Computed values

1. hexagonal AgPSr (#194): r2SCAN (remark: without LO-TO splitting) maximum zone-center phonon frequency (no LO-TO splitting) 241 cm⁻¹
2. orthorhombic GaLiSTe (#24): HSE06 atomic volume 24 Å³ per atom
3. tetragonal Cu$_2$LaO$_2$Te$_2$Y (#99): PBEsol lowest q = 0 optical phonon frequency ν$_{opt}$ (minus sign if imaginary) 42.20 cm⁻¹
4. NiAs-type BaO, -3% biaxial strain in the (11-20) plane, other dimensions held: HSE06 average nearest-neighbor distance ⟨d$_{NN}$⟩ 2.658 Å, min. O–1NN distance 2.658 Å, distance from O to its farthest first-shell neighbor 2.692 Å